Simulation summary

A surface Co atom (bonded to 9 Co, and to C of the adsorbate; level with the adsorbate-free surface's top heavy atom; one of 5 alike) beside reacted Pt(MeCp)Me3 (split into C7H10Pt (on Co) and 2 × CH3 (on Co)) on bare Co(0001) (coverage 1.19 per nm²) was studied in RPBE ΔSCF on r2SCAN+rVV10 geometries (remark: its lab check passed, but had no case like this; its calibration, in a metal, may not carry over; other products may be lower; about the mean of a spin-split line), where its cobalt 2p3/2 electron binding energy below the Fermi level after calibration against a single experimental peak equals 778.16 eV.
A surface Co atom (bonded to 7 Si, and to Cl of the adsorbate; 0.5 Å below the adsorbate-free surface's top heavy atom; one of 2 alike) beside reacted Cl2 (split into 2 × Cl (on Co and Si)) on CoSi2(111) without adsorbates, its outer trilayer consisting of one Co plane between two Si planes (at a coverage of 0.91/nm²) was studied in RPBE ΔSCF on r2SCAN+rVV10 geometries (remark: its lab check passed, but had no case like this; its calibration, in a metal, may not carry over; other products may be lower), where its cobalt 2p3/2 electron binding energy below the Fermi level after calibration against a single experimental peak equals 778.29 eV.